First-principles data

BaSi2 [P4332, cubic] by HSE06 => lowest ω_opt(Γ) (< 0 if imaginary) 56.39 cm-1